{"compound": "Na3NiCr2S6", "space_group": "C2/m", "method": "r2SCAN meta-GGA", "m*_DOS (electrons) [m₀]": 7.7, "Nc at 300 K [cm⁻³]": 5.3e+20, "ΔE to next CB (same spin) [eV]": 0.63, "effective mass of holes [m₀]": 2.2, "m*_DOS,h [m₀]": 2.8, "hole effective density of states (Nv) at 300 K [cm⁻³]": 1.2e+20}
{"compound": "KScTeSe", "space_group": "R3m", "method": "r2SCAN+rVV10", "formation energy from the elements [eV per atom]": -1.7}
{"compound": "Ni2RhIr", "space_group": "Pmm2", "method": "r2SCAN meta-GGA", "density of states at the Fermi energy including spin-orbit interaction [per eV per atom]": 1.18, "atomization energy per atom with SOC [eV per atom]": 5.17}
{"compound": "Y8SiTe4Se3", "space_group": "R-3m", "method": "r2SCAN+rVV10", "volume [Å³/atom]": 27}
{"compound": "YPO4", "space_group": "P21/c", "method": "r2SCAN meta-GGA", "me* at 9° from the (100) plane normal [m₀]": 0.84, "electron mass 9° off the c-axis [m₀]": 3.3, "conduction-band effective mass along b [m₀]": 5.0}
{"compound": "Na2Co2(C2O4)3·2H2O", "space_group": "P2_1/c", "method": "r2SCAN+U+rVV10", "hole mass 10° off the a-axis [m₀]": 17, "hole effective mass at 10° from the c* axis [m₀]": 41}
{"compound": "TlSrUBr6", "space_group": "P-31c", "method": "HSE06 hybrid DFT", "theoretical direct gap Eg^dir [eV]": 3.02}
{"compound": "CaTeO4", "space_group": "P2_1/c", "method": "r2SCAN meta-GGA", "shear elastic modulus [GPa]": 68.5, "elastic modulus (E) [GPa]": 171, "lateral contraction ratio ν": 0.25, "theoretical density [g cm⁻³]": 4.98, "K [GPa]": 102, "AU": 3.7}